r2SCAN meta-GGA run on bulk fcc Cu without defects, 0 K tension perpendicular to (320), fixed in-plane lattice, zero shear, smallest oriented cell, no slip possible finished: mean lateral stress (at the highest normal stress, tension positive) = 18.2 GPa